First-principles data

With r2SCAN+rVV10, we obtain for La3BiO (space group Pm-3m, no. 221) a spectral reflectance R(λ) at 450 nm of 39 %, a spectral reflectance R(λ) at 550 nm of 36 %, a spectral reflectance R(λ) at 633 nm of 43 % and a spectral reflectance R(λ) at 650 nm of 47 %.

Calculations on Y4PtSe3 (space group Cmmm, no. 65) with r²SCAN yield a spectral reflectance R(λ) at 450 nm of 26 %, a spectral reflectance R(λ) at 550 nm of 28 %, a spectral reflectance R(λ) at 633 nm of 23 % and a spectral reflectance R(λ) at 650 nm of 24 %.

With r²SCAN, we obtain for ordered Sr0.5Ca0.5PdAs (space group P-3m1, no. 164) a spectral reflectance R(λ) at 450 nm of 39 %, a spectral reflectance R(λ) at 550 nm of 45 %, a spectral reflectance R(λ) at 633 nm of 37 % and a spectral reflectance R(λ) at 650 nm of 34 %.

Calculations on NbMoSi (space group P-62m) with r²SCAN yield a spectral reflectance R(λ) at 450 nm of 56 %, a spectral reflectance R(λ) at 550 nm of 59 %, a spectral reflectance R(λ) at 633 nm of 57 % and a spectral reflectance R(λ) at 650 nm of 57 %.

With r²SCAN, we obtain for BaMgAgSn2 (space group I-4m2, no. 119) a spectral reflectance R(λ) at 450 nm of 45 %, a spectral reflectance R(λ) at 550 nm of 46 %, a spectral reflectance R(λ) at 633 nm of 45 % and a spectral reflectance R(λ) at 650 nm of 44 %.

With r²SCAN, we obtain for NaPbTi2O6 (space group C2/c, no. 15) a spectral reflectance R(λ) at 450 nm of 19 %, a spectral reflectance R(λ) at 550 nm of 16 %, a spectral reflectance R(λ) at 633 nm of 14 % and a spectral reflectance R(λ) at 650 nm of 14 %.

Calculations on Ca2Y2Rh3 (space group R-3m, no. 166) with r²SCAN yield a spectral reflectance R(λ) at 450 nm of 40 %, a spectral reflectance R(λ) at 550 nm of 51 %, a spectral reflectance R(λ) at 633 nm of 58 % and a spectral reflectance R(λ) at 650 nm of 59 %.

With r²SCAN, we obtain for ScPdAl (space group Pnma, no. 62) a spectral reflectance R(λ) at 450 nm of 51 %, a spectral reflectance R(λ) at 550 nm of 58 %, a spectral reflectance R(λ) at 633 nm of 58 % and a spectral reflectance R(λ) at 650 nm of 58 %.